Simulation summary

r²SCAN on HSE06 geometries gives the Cl-N pair (Cl$_\text{C}$–N$_\text{C}$) in 4H-silicon carbide (4H polytype, charge -1, spin 1/2, on the hexagonal site of C and the hexagonal site of C, about C1 symmetry, nucleus: Cl with 2 Si at 2.14 to 2.43 Å, part of the defect, 2.43 Å from the atom with the most spin) (remark: the isotropic part lacks core polarization; in a test radical the isotropic part was over 25% off the all-electron value) a ³⁵Cl isotropic hyperfine coupling constant of 39.2 MHz and a ³⁵Cl dipolar hyperfine constant T (A∥ = a$_{iso}$ + 2T) of 2.85 MHz.
r²SCAN on HSE06 geometries predicts that the Cl-Hf pair (Cl$_\text{O}$–Hf$_\text{Al}$) in sapphire (aluminum oxide) (charge +1, spin 1/2, about C1 symmetry, nucleus: Cl with 3 Al at 2.13 to 2.27 Å and 1 Hf at 2.37 Å, part of the defect, 2.37 Å from the atom with the most spin) (remark: the isotropic part lacks core polarization; in a test radical the isotropic part was over 25% off the all-electron value) has a ³⁵Cl isotropic hyperfine coupling constant of 1.40 MHz and a ³⁵Cl dipolar hyperfine constant T (A∥ = a$_{iso}$ + 2T) of 1.15 MHz.